Simulation summary

Crystal; Method; Remark; Result
TiSi2(001) [Fddd] contact to cubic CdS(110); r²SCAN+rVV10 with HSE06 band edges; this method failed a lab check: a barrier's change between two metals on one substrate; "n-type Schottky barrier 0.179 eV; p-type Schottky barrier 1.93 eV"
P-3m1 Ti2O(01-11) on P41212 MgAs4(100), fit 2; r²SCAN+rVV10; this method failed a lab check: work of separation; work of separation 1.93 J m⁻²
tetragonal GeO2(100)/BaZrO3(100) heterointerface, coincidence cell 2; r²SCAN+rVV10 with HSE06 band edges; -; "valence band offset (GeO2 relative to BaZrO3) -3.08 eV; conduction band offset (GeO2 relative to BaZrO3) -4.01 eV"
K2PdCl4(100) grown on As2Te3(001); r²SCAN+rVV10; -; "work of separation 0.224 J m⁻²; minimum interfacial distance 3.29 Å; interfacial dipole shift -0.889 eV"